According to r2SCAN+rVV10, amorphous Si66Al12P12Y10 oxide (remark: a learned potential made the glass) has a 300 K min. thermal conductivity (Cahill-Pohl) of 1.0 W/m-K, a Cahill minimum lattice thermal conductivity κ_min at high temperature of 1.2 W/m-K, a P-wave velocity V_P of 5.89 km/s and a transverse acoustic velocity of 3.42 km/s.